Calculated properties

| compound | symmetry | system | theory | remark | result |
|---|---|---|---|---|---|
| Zr2SnMoTe8 | No. 10 | - | DFT-HSE06 | not the ground state | calculated bandgap energy 0.00 eV |
| HfTiV2O8 | No. 3 | at 4.5 GPa | DFT-PBEsol | - | longest V bond length in the first coordination shell 1.958 angstrom; relative change in volume ΔV/V0 -2.343 % |
| Ta3NbSi4C8 | No. 119 | - | DFT-PBEsol | - | V/N 12.2 Å³ per atom |
| CsPtGe3 | No. 107 | - | DFT-PBEsol | - | mass per unit volume 8.175 g cm⁻³; mean distance to the closest neighbouring atom 2.746 angstrom; a-axis lattice constant 4.584 angstrom; lattice constant c 10.55 angstrom; avg. NN distance at the Cs site (17 neighbors) 3.516 angstrom |